First-principles data

optB88-vdW//rev-vdW-DF2 run on *AlH3Br → *AlH2Br + *H on Al3Ta(110) (Al-terminated) (remark: this method puts whole depositions too far uphill) finished: reaction energy (each species adsorbed separately) = 0.12 eV
GGA-PBEsol run on rutile TiO2 with 1 Lu for Ti and 1 interstitial H in 8 formula units, lowest arrangement found, stress-free, space group P1, the ideal rutile cell's axes a ≤ b (remark: the same calculation in r2SCAN+rVV10 missed its lab check; undoped rutile TiO2 comes out much too soft) finished: soft-mode frequency along a = 165 cm-1, soft-mode frequency along b = 165 cm-1, soft-mode frequency along c = 97 cm-1, soft-mode share of the ionic permittivity along a = 0.65, soft-mode share of the ionic permittivity along b = 0.59, soft-mode share of the ionic permittivity along c = 0.22
r²SCAN run on α-quartz silica (P3_221), Sn_Si, in its lowest form at each charge (remark: not checked against measurements) finished: lowest principal value of the elastic dipole (positive if it expands the crystal) (charge 0) = -0.1 eV, middle principal value of the elastic dipole (positive if it expands the crystal) (charge 0) = 3.4 eV, highest principal value of the elastic dipole (positive if it expands the crystal) (charge 0) = 6.2 eV
detailed balance with unit sticking on optB88-vdW//rev-vdW-DF2 run on SiCl2* on Si-terminated C54-TiSi2(111) (remark: the same calculation in rev-vdW-DF2 missed its lab check on binding energies) finished: log10 of the desorption rate constant in s⁻¹ (200 °C) = -2.7, log10 of the desorption rate constant in s⁻¹ (300 °C) = 0.6, log10 of the desorption rate constant in s⁻¹ (400 °C) = 2.9
r2SCAN + a Boltzmann-Landauer line model run on polycrystalline bcc W interconnect line with a 1 nm nonconducting liner, trench twice as deep as wide, 295 K, diffuse walls, grain length three times the conductor's width (remark: not checked against measurements; some of the line model's inputs missed their lab checks) finished: resistance per length (12 nm wide trench) = 703 Ω/μm
HSE06 on r2SCAN+rVV10 geometries run on interstitial O at the 180° domain wall on (010) in polar orthorhombic (Pca21) Hf0.5Zr0.5O2, with the tetragonal pattern reversed and the polar layers in register, which is locally Pbca, cations ordered in planes that alternate along c, charge -2, defect at (0.5, 0, 1) of the non-polar parent's cell, one defect per 53 Å² of wall (remark: not checked against measurements; the defect partly reverses its neighbours; the defect changes its form as the wall passes; a layer can be half reversed, so the wall's places are only nominal; the extra O can hold its layer partly reversed; uncorrected for its images' field, which can attract the wall) finished: binding energy to the wall (positive if they attract) = 0.023 eV
r2SCAN-D4//ωB97X-D3(BJ) run on the gas-phase dissociative electron attachment e⁻ + GaMe2Br → GaMe2 + Br⁻ (remark: not checked against measurements) finished: thermochemical threshold energy at 0 K = 0.80 eV
RPBE + transition-state theory with a kT/h prefactor run on V_O near the a-SiO2/a-InGaZnO4 interface, 2.2 Å into the amorphous InGaZnO4 from interface 2, total charge 0, reaction: the O vacancy + H2 → 2 H on its cations (remark: one path at one site in one model; an end point may not be fully relaxed; not checked against measurements) finished: log10 of the zero-point-corrected forward rate per second (at 125 °C) = 1.0, log10 of the zero-point-corrected forward rate per second (at 400 °C) = 6.1
PBEsol ΔSCF on r2SCAN+rVV10 geometries run on amorphous Si3N4 with 4.3 NH2 and 4.3 NH per nm², Br atom (in Br3Hf; bonded to Hf; accepting an H bond from N; one of 2 alike) of reacted HfBr4 (split into Br3Hf (on N) and Br (on Si)), coverage 0.86 per nm² (remark: its lab check passed, but had no case like this; one small patch, and a learned potential made the glass; the surface is metastable, as it has a lower form; other products may be lower) finished: core-level Br 3d5/2 binding energy (from the vacuum level of the adsorbate-free surface, calibrated to one measured line) = 73.39 eV
r²SCAN run on amorphous InGaZnO4, Ga atom (bonded to 4 O; 2.89 Å from the defect) at an O vacancy holding two H (charge +2; as one H on metal and a hydroxyl; the missing O was bonded to 2 In, 1 Ga and 1 Zn; nearest metals In at 2.0 Å, Zn at 2.1 Å, Ga at 2.3 Å, In at 2.8 Å and Zn at 3.2 Å) (remark: such values missed their lab check; a learned potential made the glass) finished: quadrupole coupling C_Q of ⁷¹Ga = -13.8 MHz, field-gradient asymmetry η = 0.33
PBE0-D3(BJ) run on the gas-phase reaction SiMe3(OiPr) → SiHMe3 + Me2CO finished: magnitude of the transition state's imaginary frequency = 528 cm-1, C-H distance in the transition state (breaking bond) = 1.429 Å, Si-O distance in the transition state (breaking bond) = 2.175 Å, Si-H distance in the transition state (forming bond) = 1.617 Å
r²SCAN run on β-gallium oxide, F_O, charge +1, at a 3-fold site of O, Cs symmetry finished: bond length F-Ga (the shortest at the defect) = 1.933 Å, net spin moment = 0 μB